| crystal | space group | system | method | remark | result |
|---|---|---|---|---|---|
| Pt2Ge | I4/mmm | (001) surface | the study of adsorption in BEEF-vdW (on RPBE's structures) | - | BEEF-vdW uncertainty in the adsorption energy of CO 0.19 eV |
| PbTe5O11 | C2/c, #15 | - | HSE | - | calculated energy gap 4.45 eV |
| Mo5B3 | I4/mcm, #140 | (102)-oriented surface | r²SCAN | - | E_vac − EF 4.41 eV |
| CuTi7(CO3)16 | P-1 | - | r²SCAN | - | mass per unit volume 2.73 g cm⁻³; signed distance to the hull of all other phases (positive above) 74 meV per atom; crystal binding energy relative to isolated atoms 5.93 eV per atom |
| Zr3PbC2 | P6_3/mmc, #194 | - | r²SCAN | - | cell volume per atom 16.8 Å3/atom |
| CaAuIn | Pnma, #62 | - | r²SCAN | - | formation enthalpy -0.77 eV per atom |
| BaSn(AsO4)2 | C2/m, #12 | - | a search for surface states (r2SCAN) | may differ on a face or cut of like energy | surface band gap (semilocal DFT) 3.07 eV |
| Mg2GaSbO6 | R3 | - | HSE | - | calculated energy gap 4.43 eV |
| orthorhombic perovskite CaVO3 | - | (010)-oriented surface, on: cation | r2SCAN+U | - | cation-site NH3 adsorption energy -0.55 eV |
| CdZnTe2 | I-42d | - | r2SCAN+rVV10, harmonic | - | lowest optical phonon frequency ω_opt(Γ) in r2SCAN (< 0 if imaginary) 40 cm⁻¹; ω_max(Γ) (r2SCAN, no LO-TO splitting) 182 cm⁻¹; minimum r2SCAN phonon frequency at cell-doubling zone-boundary points (negative if imaginary) 33 cm⁻¹; frequency of the most unstable phonon mode from r2SCAN (negative, or 0 if all modes are stable) 0 cm⁻¹; maximum phonon frequency (r2SCAN) 197 cm⁻¹; average phonon frequency (r2SCAN) 115 cm⁻¹ |
| Ga7BN8 | Cm, #8 | - | HSE | - | cell volume per atom 10.6 Å3/atom |
| Ti3NiSi3 | C2/m, #12 | (113)-oriented surface, spin-unpolarized | r²SCAN | - | E_vac − EF 4.64 eV |